substitutional copper on an titanium site in a-Ti$_{38}$B$_{25}$N$_{37}$, average over sites | r²SCAN (remark: not checked against measurements; a learned potential made the glass; sites were chosen for an easy hop of the host's atom) | vacancy binding energy, E$_b$, with a neighbouring Ti vacancy (positive if attractive): -0.04 eV | vacancy-mediated migration barrier into an adjacent Ti vacancy: 0.32 eV | relative activation energy for vacancy hopping vs Ti (barrier difference less binding): -0.63 eV
L12 TaRh$_3$ | r²SCAN (remark: not checked against measurements) | areal ballistic conductance for transport normal to the (001) plane: 0.765 ×10¹⁵ S/m² | areal ballistic conductance for transport normal to the (110) plane: 0.737 ×10¹⁵ S/m² | areal ballistic conductance for transport normal to the (111) plane: 0.750 ×10¹⁵ S/m² | ballistic conductance per area, mean over all planes: 0.751 ×10¹⁵ S/m²
InGaZnO$_4$ [P2/m], nitrogen on the oxygen site paired with tin on the gallium site, Ga and Zn ordered in rows, charge +1, spin 1/2, on the O site with 2 Ga and 2 Zn at a mean 2.03 Å, about C1 symmetry, nucleus: Sn with 4 O at 1.96 to 2.14 Å and 1 N at 2.03 Å, part of the defect, 2.03 Å from the atom with the most spin | PBEsol on HSE06 geometries (remark: the isotropic part lacks core polarization) | a$_{iso}$(¹¹⁹Sn): 358 MHz | anisotropic ¹¹⁹Sn hyperfine coupling constant b (A∥ = a + 2b): 7.79 MHz
rhombohedral GeTe, carbon on the tellurium site | r2SCAN+rVV10 with HSE06 band edges (remark: a further charge may be stable; this method missed its lab check) | highest stable charge state: 0.00 e | lowest value of q among the stable charge states: -2 e
clean MgO(100), intact adsorbed SiMe3Cl, surface coverage 0.71 nm⁻² | r2SCAN on r2SCAN+rVV10 geometries (remark: at best metastable, as a reacted form is lower) | change in the vacuum energy level from the adsorbate-free to the adsorbate-covered surface: -0.40 eV
free pair of neutral beryllium and lead atoms, lowest state identified, atoms colliding head-on, vs. initial relative kinetic energy | scalar-relativistic Hartree-Fock (remark: not checked against measurements) | r$_{min}$(E = 300 eV): 0.624 angstrom | r$_{min}$(E = 1000 eV): 0.4069 angstrom | r$_{min}$(E = 3000 eV): 0.2598 angstrom
bare W(100), one impact of a neutral 15 eV He atom, incident along the normal, on a line that passes 1.18 Å from W at the top and 1.37 Å from W 1.5 Å below the top, slab at 0 K, at the moment of the greatest force on the projectile | PBEsol on r2SCAN geometries (remark: not checked against measurements; one trajectory, not a mean) | potential energy change ΔE$_{pot}$ from the resting slab and far-off projectile: 10.41 eV
free pair of neutral manganese and yttrium atoms, lowest electronic state found, unrestricted calculation | scalar-relativistic Hartree-Fock (remark: unlike r2SCAN's) | net number of unpaired spins at a separation of 0.45 Å: 4 | net number of unpaired spins at a separation of 0.5 Å: 0.00 | net number of unpaired spins at a separation of 0.7 Å: 2 | net number of unpaired spins at a separation of 0.8 Å: 2 | net number of unpaired spins at a separation of 1.2 Å: 2 | net number of unpaired spins at a separation of 1.3 Å: 2
N_i at the Al$_3$Sc(111)/TiN(111) CSL interface (Ti-terminated TiN), interfacial solute density of one atom per 0.87 nm², 1:4 surface cells in coincidence at 0°, TiN side strained by -3.4% and -3.4% | GGA-PBEsol (remark: not checked against measurements; an idealized interface, with no sites tried inside the TiN) | ΔE$_{seg}$ for the preferred segregation site, vs an interstitial site in bulk Al$_3$Sc (<0 = bound): -1.04 eV
a shorted capacitor of wurtzite AlN (0001) between Pd(111) electrodes, 8 cation planes thick, fcc Pd strained to fit the film, abrupt single-domain model, planes counted from the interface that the polarization points away from | r2SCAN+rVV10 (remark: not checked against measurements) | layer-projected DOS at the Fermi energy, cation layer 1: 0.0066 per eV per cation | layer-projected DOS at the Fermi energy, cation layer 2: 0.0019 per eV per cation | layer-projected DOS at the Fermi energy, cation layer 3: 0.00023 per eV per cation | layer-projected DOS at the Fermi energy, cation layer 4: 3e-05 per eV per cation | layer-projected DOS at the Fermi energy, cation layer 5: 7.8e-05 per eV per cation | layer-projected DOS at the Fermi energy, cation layer 6: 0.00062 per eV per cation
otherwise H-covered Si(001)-2×1 with rebonded SB steps, reaction SiH2(g) → SiH2* (addition to dangling bonds; the Si atom bridges the two sites) at the two atoms of the upper terrace's last dimer (bare Si and bare Si), 4.73 nm² cell | r2SCAN+rVV10 | d(Si–Si) in the product, shorter of two new bonds: 2.33 angstrom | newly formed Si–Si bond length in the product (longer of two): 2.33 angstrom
dissociation of IrF$_2$(NH$_2$) into IrF(NH$_2$) and F in the gas phase | ωB97M-V//ωB97X-D3(BJ) (remark: not checked against measurements; a ground state's spin is unsure) | BDE at 0 K: 3.75 eV
pristine Ru(0001), reaction Ru(cymene)(chd) → Ru(cymene)* + chd* (Ru(cymene)(chd) = (1,3-cyclohexadiene)(p-cymene)ruthenium), simulation cell cross-section 1.01 nm² | optB88-vdW//r2SCAN+rVV10 (remark: r2SCAN+rVV10 missed its lab check on barriers; a higher saddle may lie on the way; crowded by its periodic images) | ΔE‡ relative to the separated reactants: -2.06 eV | largest barrier from a minimum on the path itself: 0.57 eV
free pair of neutral oxygen and cobalt atoms, lowest electronic state found, classical scattering, repulsive part of the potential, vs. center-of-mass energy | scalar-relativistic LDA (remark: not checked against measurements) | cross section for momentum transfer at an energy of 100 eV: 1.94 Å² | cross section for momentum transfer at an energy of 300 eV: 1.15 Å² | cross section for momentum transfer at an energy of 1000 eV: 0.586 Å² | cross section for momentum transfer at an energy of 3000 eV: 0.257 Å²
a-InGaZnO (In:Ga:Zn = 1:4:1), Ga atom (bonded to 5 O; 3.06 Å from the defect) at an O vacancy (charge +2; the missing O was bonded to 1 In and 2 Ga; nearest metals Ga at 2.1 Å, Ga at 2.3 Å, Ga at 2.5 Å, In at 2.9 Å and Ga at 2.9 Å) | r²SCAN (remark: such values missed their lab check; a learned potential made the glass) | ⁷¹Ga QCC (C_Q): -16.6 MHz | quadrupole asymmetry parameter η: 0.50
Cu-terminated θ-CuAl2(211) with a flat, clean surface, cut with its top layer 0.21 Å above the next (Al) layer, primitive surface cell | PBEsol + Boltzmann transport (remark: the same calculation in r2SCAN missed its lab check on pure metals) | degree of diffuse electron scattering, 1 - p (0 when purely specular): 0.851 | dρ/d(1/t) per surface in the thick-film limit, averaged over transport directions: 12.02 μΩ cm nm | Δρ·d per surface, thick-film limit, I ∥ [1$\bar{1}$$\bar{1}$]: 11.91 μΩ cm nm | added resistivity times thickness per surface of a thick film (current perpendicular to [1-1-1]): 12.12 μΩ cm nm | fraction of drift momentum lost in electron scattering, 1 - p, before relaxation (0 if specular): 0.804 | (ρ$_{film}$ − ρ$_0$)·t/2 for a thick film with two identical, totally diffuse surfaces: 14.13 μΩ cm nm
c-Si (Fd-3m) at a substitutional As doping level of 9.2×10²⁰ cm⁻³ (atomic fraction 1.85%), non-SOC calculation, ordered array of neutral impurities, host at its undoped r2SCAN lattice constants | LAK on r2SCAN geometries (remark: not checked against measurements) | ratio of free-electron concentration to dopant concentration: 1
free pair of neutral scandium and manganese atoms, lowest electronic state found, unrestricted calculation | scalar-relativistic CCSD(T) (remark: unlike r2SCAN's) | net number of unpaired spins at a separation of 1.3 Å: 0.00
T-phase (P42/nmc) HfO$_2$ (001) film with 6 layers of metal ions and vacuum on both sides, hkl in the 3.6 × 3.6 × 5.2 Å cell setting, 3 H$_2$O/25 Å² adsorbed on each face | r2SCAN+rVV10 (remark: not checked against measurements; the film left that phase as it relaxed, and what it became depends on the search; some molecules are loosely bound and turn easily; sensitive to the arrangement of H) | size of the vacuum-level shift from one face to the other: 0.04 eV
(010)-oriented β-Ga$_2$O$_3$ with a hydroxylated surface, 5.8 terminal and 5.8 bridge-bonded OH per nm², reaction O-H* + Hf(NEtMe)4 → O-Hf(NEtMe)3* + HNEtMe (first ligand exchange), periodic surface cell, 1.37 nm² | RPBE//r2SCAN+rVV10 (remark: r2SCAN+rVV10 missed its lab check on barriers; a barrierless path may exist; a lower path may exist) | activation energy from the adsorbed state: 0.27 eV | ΔE$_{TS}$ with reactants at infinite separation as reference: 1.42 eV | E$_a$,rev (from adsorbed products): 0.76 eV | E$_a$,overall incl. desorption (largest energy increase from any state to a later one): 1.42 eV
intermediate of the gas-phase ligand exchange NiCp2 + AlH3 → NiHCp + AlH2Cp, S = 1, with both the original and the newly formed bonds | r2SCAN-D4//ωB97X-D3(BJ) (remark: not checked against measurements) | enthalpy minus the summed enthalpies of the isolated reactants, all at 298 K: -67.0 kJ/mol
gas-phase reaction InF2(OH) → InF2 + OH | PBE0-D3(BJ) (remark: not checked against measurements) | DH_298 (bond dissociation enthalpy): 319.4 kJ/mol | entropy change of the reaction at 298 K and 1 bar: 144 J/(mol K)
Ta$_2$Te$_3$ [C2/m], structure optimized with r2SCAN, axes chosen so that a > c > b | r2SCAN+SOC + Boltzmann transport with a constant mean free path (remark: the same calculation in r2SCAN missed its lab check; without dispersion, so weakly bound layers or chains may lie too far apart; so anisotropic that a polycrystal's value can lie far from the mean) | ordinary R$_H$ at 295 K (low-field limit, directional average, negative if electron-like): -15.9 ×10⁻¹⁰ m³/C
low-cristobalite SiO$_2$(101) carrying 4.9 single silanol (≡Si–OH) sites per nm², etch step (*O)3Si(CH3) + H2O(g) → (*O)3Si(OH) + CH4(g) (H2O replacing CH3), supercell cross-section 1.63 nm² | r2SCAN+rVV10 | new Si-O bond length in the product: 1.63 angstrom
anatase-phase TiO$_2$ in which 1 Pb and 2 Ta replace Ti atoms in a cell of 8 formula units, relaxed to zero stress, lowest-energy configuration sampled, SG P2 | HSE06 on r2SCAN+rVV10 geometries (remark: not checked against measurements) | calculated energy gap: 2.80 eV
amorphous Al$_2$O$_3$ with 7.2 OH per 100 Å² of surface, reaction Mo(MeCp)(CO)2(NO) → Mo(MeCp)(CO)(NO)* + CO (Mo(MeCp)(CO)2(NO) = dicarbonyl(methylcyclopentadienyl)(nitrosyl)molybdenum) at a full inhibitor layer of (dimethylamino)trimethylsilane (bound by SiMe3(NMe2) + H* → SiC3H9* + C2H7N; 2.7 per nm²), less one molecule per cell,, cell footprint 1.11 nm², gas pressure set to 10 Pa | transition-state theory on rev-vdW-DF2//r2SCAN+rVV10 (remark: not checked against measurements; one patch of a glass that a learned potential made; the slab has a lower form; with estimated vibrations) | Arrhenius-form activation energy for release of the gaseous product from the surface at 250 °C: 0.25 eV | log10(k$_{des}$/s⁻¹) of the gaseous product at 250 °C: 11.4
Ni(CO)$_4$* → Ni(CO)$_3$* + CO* on Si-terminated NiSi$_2$(111) | rev-vdW-DF2 (remark: this method puts whole depositions too far uphill) | reaction energy for separately adsorbed reactants and products: -0.16 eV
cubic SrTiO$_3$ [Pm$\bar{3}$m], magnesium interstitial defect | r²SCAN | nearest-neighbour distance d$_{NN}$ of Mg (neighbour: O), charge +2: 1.90 angstrom
otherwise H-covered 4H-SiC(11-20), reaction Cl* + H* → HCl(g) (recombinative desorption) at two bonded surface atoms (Si-Cl and C-H), 1.07 nm² cell | r2SCAN+rVV10 (remark: this method missed its lab check on barriers; no saddle was found) | activation energy barrier (E$_a$): 4.06 eV
gaseous MoCl4(NEt2), name: tetrachloro(diethylamido)molybdenum | ωB97X-D3(BJ) | highest Hirshfeld atomic spin density on any Cl atom: 0.07 | Hirshfeld spin population ρ$_s$(NEt₂): -0.06
CaF2 [Fm-3m], interstitial C | r2SCAN with HSE06 band edges (remark: a lower state may be missing; the guest may have taken a host atom's site; an unsure finite-size correction; the host's gap may be too narrow) | (2+/4+) defect level above the top of the valence band: 2.59 eV | (2+/4+) defect level below the bottom of the conduction band: 6.85 eV
isolated molybdenum atom on a free-standing hexagonal BN monolayer with a single boron vacancy, adsorption site, 71-atom periodic sheet | HSE06+rVV10 on r2SCAN+rVV10 geometries | absolute HOMO level on the vacuum scale, atom side: -4.88 eV | LUMO energy relative to the vacuum level on the atom's side: -1.81 eV